First-principles data

We ran ωB97M-V//ωB97X-D3(BJ) on the gas-phase dissociative electron attachment e⁻ + Ge(hmds)(OH) → Ge(OH) + hmds⁻ (hmds: bis(trimethylsilyl)amido) (remark: not checked against measurements) and found that its thermochemical threshold Eth(0 K) is 1.30 eV. We ran ωB97M-V//ωB97X-D3(BJ) on the gas-phase dissociative electron attachment e⁻ + BMe2(NiPr2) → BMe2 + NiPr2⁻ (remark: not checked against measurements) and found that its thermochemical threshold Eth(0 K) is 4.42 eV. When the gas-phase ion-pair formation e⁻ + BMe2(CH2Ph) → BMe(CH2Ph)⁺ (rearranged) + CH3⁻ + e⁻ is calculated with CCSD(T)//ωB97X-D3(BJ) (remark: not checked against measurements), the thermochemical threshold Eth(0 K) is 10.07 eV. We ran PBE0-D3(BJ)//ωB97X-D3(BJ) on the gas-phase dissociative electron attachment e⁻ + Mg(OH)(hfac) → Mg(hfac)⁻ + OH (hfac: hexafluoroacetylacetonato) (remark: not checked against measurements; a ground state's spin is unsure) and found that its thermochemical threshold Eth(0 K) is 2.73 eV. We ran B2GP-PLYP-D3(BJ)//ωB97X-D3(BJ) on the gas-phase ion-pair formation e⁻ + CrO2(OEt)2 → CrO(OEt)2⁺ + O⁻ + e⁻ (remark: not checked against measurements; the double hybrid and the other functionals disagree; spin-contaminated) and found that its thermochemical threshold Eth(0 K) is 13.22 eV. We ran r2SCAN-D4//ωB97X-D3(BJ) on the gas-phase ion-pair formation e⁻ + Ti(NHMe)(NMe2)3 → Ti(NHMe)(NMe2)2⁺ + NMe2⁻ + e⁻ (remark: not checked against measurements) and found that its thermochemical threshold Eth(0 K) is 8.39 eV. We ran r2SCAN-D4//ωB97X-D3(BJ) on the gas-phase dissociative ionization e⁻ + Si(NH2)(NMe2)3 → Si(NH2)(NMe2)2 + NMe2⁺ (rearranged) + 2 e⁻ (remark: not checked against measurements) and found that its thermochemical threshold Eth(0 K) is 9.82 eV. When the gas-phase dissociative electron attachment e⁻ + MnCp(CO)2(NH3) → MnCp(CO)(NH3)⁻ (as loosely held pieces) + CO is calculated with r2SCAN-D4//ωB97X-D3(BJ) (remark: not checked against measurements; the double hybrid and the other functionals disagree), the thermochemical threshold Eth(0 K) is 1.69 eV. We ran CCSD(T)//ωB97X-D3(BJ) on the gas-phase dissociative electron attachment e⁻ + MoO2(NEtMe) → MoO(NEtMe) + O⁻ (remark: not checked against measurements; some of this molecule's thresholds have a large triples correction) and found that its thermochemical threshold Eth(0 K) is 5.36 eV. When the gas-phase ion-pair formation e⁻ + MgCp(NEt2) → MgCp⁻ + NEt2⁺ (rearranged) + e⁻ is calculated with PBE0-D3(BJ)//ωB97X-D3(BJ) (remark: not checked against measurements), the thermochemical threshold Eth(0 K) is 7.10 eV. We ran CCSD(T)//ωB97X-D3(BJ) on the gas-phase ion-pair formation e⁻ + ZrCl2(NEtMe) → ZrCl2⁻ + NEtMe⁺ (rearranged) + e⁻ (remark: not checked against measurements) and found that its thermochemical threshold Eth(0 K) is 7.90 eV. We ran PBE0-D3(BJ)//ωB97X-D3(BJ) on the gas-phase dissociative ionization e⁻ + Co(C2Me2)(CO)2(NO) → Co(CO)2(NO) + MeC≡CMe⁺ + 2 e⁻ (C2Me2: 2-butyne) (remark: not checked against measurements) and found that its thermochemical threshold Eth(0 K) is 10.05 eV. We ran B2GP-PLYP-D3(BJ)//ωB97X-D3(BJ) on the gas-phase ion-pair formation e⁻ + LaCp2(SiH3) → LaCp2⁺ + SiH3⁻ + e⁻ (remark: not checked against measurements) and found that its thermochemical threshold Eth(0 K) is 5.99 eV. When dissociative electron attachment to gas-phase Cr(C6H6)(CO)2 producing Cr(CO)2⁻ and C6H6 is calculated with PBE0-D3(BJ)//ωB97X-D3(BJ) (remark: not checked against measurements; a ground state's spin is unsure), the thermochemical threshold Eth(0 K) is 1.18 eV. We ran B2GP-PLYP-D3(BJ)//ωB97X-D3(BJ) on the gas-phase dissociative electron attachment e⁻ + MoCl3(NCMe)2 → MoCl3(NCMe)⁻ (rearranged) + MeCN (NCMe: acetonitrile) (remark: not checked against measurements) and found that its thermochemical threshold Eth(0 K) is -1.43 eV. We ran r2SCAN-D4//ωB97X-D3(BJ) on the gas-phase dissociative ionization e⁻ + IrCp(NCMe) → Ir(NCMe)⁺ + Cp + 2 e⁻ (NCMe: acetonitrile) (remark: not checked against measurements) and found that its thermochemical threshold Eth(0 K) is 11.83 eV. When electron ionization of gaseous Cr(CO)5(NH3) with neutral loss of Cr(CO)4(NH3) to leave CO⁺ and 2 free electrons is calculated with ωB97M-V//ωB97X-D3(BJ) (remark: not checked against measurements), the thermochemical threshold Eth(0 K) is 15.62 eV. We ran CCSD(T)//ωB97X-D3(BJ) on the gas-phase dissociative ionization e⁻ + LaCl2(OEt) → LaCl(OEt) + Cl⁺ + 2 e⁻ (remark: not checked against measurements) and found that its thermochemical threshold Eth(0 K) is 18.16 eV. When the gas-phase dissociative electron attachment e⁻ + ScEt2(OH) → ScEt(OH) + C2H5⁻ is calculated with ωB97M-V//ωB97X-D3(BJ) (remark: not checked against measurements), the thermochemical threshold Eth(0 K) is 3.08 eV. We ran CCSD(T)//ωB97X-D3(BJ) on the gas-phase ion-pair formation e⁻ + MoCpCl2 → MoCpCl⁺ + Cl⁻ + e⁻ (remark: not checked against measurements) and found that its thermochemical threshold Eth(0 K) is 6.93 eV. We ran CCSD(T)//ωB97X-D3(BJ) on the gas-phase dissociative ionization e⁻ + FeCpCl → FeCl + Cp⁺ + 2 e⁻ (remark: not checked against measurements; a ground state's spin is unsure) and found that its thermochemical threshold Eth(0 K) is 12.42 eV. When the gas-phase dissociative ionization e⁻ + TiCp(OH)2 → TiCp(OH) + OH⁺ + 2 e⁻ is calculated with CCSD(T)//ωB97X-D3(BJ) (remark: not checked against measurements), the thermochemical threshold Eth(0 K) is 17.92 eV. When electron ionization of gaseous Co(SiCl3)(CO) with neutral loss of Co(CO) to leave SiCl3⁺ and 2 free electrons is calculated with CCSD(T)//ωB97X-D3(BJ) (remark: not checked against measurements), the thermochemical threshold Eth(0 K) is 10.83 eV. We ran ωB97M-V//ωB97X-D3(BJ) on the gas-phase dissociative ionization e⁻ + TaCl(NMe2) → TaCl + NMe2⁺ (rearranged) + 2 e⁻ (remark: not checked against measurements; a ground state's spin is unsure; spin-contaminated) and found that its thermochemical threshold Eth(0 K) is 9.94 eV.